Calculated properties

At the r²SCAN+rVV10 level, AlMe3 adsorbed on amorphous SiO2 with 2.1 OSiMe3 and 2.1 OH per nm² (coverage 0.69 per nm², intact) (remark: not checked against measurements; distant slab atoms move, so it may depend on the cell's size; one small patch, and a learned potential made the glass; the surface is metastable, as it has a lower form) shows an adsorption energy relative to ½ Al2Me6 of -0.57 eV.
According to ωB97M-V//r²SCAN+rVV10, the reaction GaCH3(g) → GaCH3* (adsorption of a growth species) on clean GaP(001)-2×4 with mixed dimers (2.36 nm² cell) (remark: not checked against measurements; a bond of the slab itself opens) has an E_ads (negative for exothermic adsorption) of -1.84 eV.
According to RPBE, BH3 adsorbate on the clean (0001) surface of cobalt (molecular adsorption, coverage 1.19 nm⁻²) (remark: the same calculation in r2SCAN+rVV10 missed its lab check) has an energy of adsorption from half an isolated B2H6 molecule of -0.77 eV.
According to r²SCAN+rVV10, AlMe2Cl adsorbed on hydroxylated α-Al2O3(1-102), with 4.1 terminal OH and 4.1 bridging OH per nm² (molecular adsorption, coverage 0.82 nm⁻²) (remark: not checked against measurements) has an adsorption energy relative to ½ [AlMe2Cl]2 of -1.70 eV.
According to rev-vdW-DF2 on r²SCAN+rVV10 geometries, Ar/h-BN (one atom on a free-standing monolayer with a single B vacancy) (remark: r2SCAN+rVV10 missed its lab check on the few such cases measured) has a physisorption energy E_phys (negative if exothermic) of -0.099 eV.
According to r²SCAN+rVV10, AlCl3 on amorphous Ta2O5 with 4.7 OH/nm² (molecular adsorption, coverage 0.79 nm⁻²) (remark: not checked against measurements; partly dissociated, with a bond stretched by over 18%; one small patch, and a learned potential made the glass; the surface is metastable, as it has a lower form) has an energy of adsorption from half an isolated Al2Cl6 molecule of -1.91 eV.
At the ωB97M-V//r²SCAN+rVV10 level, BH3 on the hydroxylated (-111) facet of monoclinic-phase ZrO2 bearing 4.5 bridging OH nm⁻² (molecular adsorption, coverage 0.75 nm⁻²) (remark: not checked against measurements; a bond of the surface opens) shows an energy of adsorption from half an isolated B2H6 molecule of -1.21 eV.
According to rev-vdW-DF2, AlCl3 on O-terminated TiN(111), with 1 ML O in the next-layer N sites and 1/3 of the O atoms capped by H (molecular adsorption, coverage 1.08 nm⁻²) (remark: not checked against measurements; an idealized termination) has an energy of adsorption from half an isolated Al2Cl6 molecule of -1.69 eV.